{"formula": "ordered In0.125Ga0.875As", "sg": "F-43m", "case": "Ga vacancy (V_Ga), Wyckoff position 24g (0.0, 0.25, 0.25)", "xc": "HSE06", "transition level above valence band (-2/-3) [eV]": 0.89, "transition level below conduction band (-2/-3) [eV]": 0.16}
{"formula": "Ga2Zn3CdAg2S8 (001)", "sg": "P1", "case": "terminated by S over CdZn, from the bulk band edges", "xc": "HSE06", "electron affinity [eV]": 3.98}
{"formula": "NbVO5", "sg": "P4/nmm", "case": "(001) surface, ending in O over Nb and 4 O", "xc": "r2SCAN", "outer atoms move out from slab middle (O) [Å]": 0.10}
{"formula": "hexagonal BN", "case": "Li diffusing interstitially, charge state +1", "xc": "r2SCAN", "remark": "this method missed its lab check", "migration barrier (within the (0 0 1) plane) [eV]": 0.48}
{"formula": "monoclinic HfO2", "case": "O vacancy complexed with a C-on-O substitution (V_O–C_O)", "xc": "HSE06", "remark": "at or just beyond a band edge in HSE06", "transition level above valence band (-2/-3) [eV]": 5.83, "transition level below conduction band (-2/-3) [eV]": -0.15}
{"formula": "SnNi2Tm2 (201)", "sg": "P4/mbm", "case": "terminated by Ni over Tm", "xc": "r2SCAN", "surface energy [J/m2]": 1.25}
{"formula": "Zr3Y4O12 (01-1)", "sg": "P-1", "case": "terminated by O over O, O, O and O, from the bulk band edges", "xc": "r2SCAN", "electron affinity [eV]": 1.72}
{"formula": "zincblende CdS", "case": "Fe interstitial (Fe_i)", "xc": "r2SCAN with HSE06 band edges", "remark": "further charges may be stable", "unpaired electrons (charge +3)": 5, "unpaired electrons (charge +2)": 4, "unpaired electrons (charge +1)": 3}
{"formula": "Y2O2CN2", "sg": "P-3m1", "xc": "r2SCAN", "volume [Å³/atom]": 13.9}
{"formula": "CdSiP2", "sg": "I-42d", "case": "Cd antisite on the P site (Cd_P)", "xc": "HSE06", "remark": "further charges may be stable", "zero phonon line (hole capture at charge 0) [eV]": 1.35, "relaxation energy (hole capture at charge 0) [eV]": 0.25, "mean phonon energy (hole capture at charge 0) [meV]": 27, "lower bound on the Huang Rhys factor (hole capture at charge 0)": 9.1, "classical barrier to nonradiative capture (hole capture at charge 0) [eV]": 1.23, "emission peak if radiative (hole capture at charge 0) [eV]": 1.10}
{"formula": "VSnSr2O6 (001)", "sg": "P21/c", "case": "terminated by Sr2O2 over 2 O, from the bulk band edges", "xc": "r2SCAN+U", "electron affinity [eV]": 1.55}
{"formula": "BiGaPt2Zr2 (112)", "sg": "I-42d", "case": "terminated by Zr over Zr and Pt and, on the other side, terminated by GaBi over Pt", "xc": "r2SCAN", "mean surface energy [J/m²]": 1.51, "mean tensile surface stress averaged over directions [N/m]": 0.9}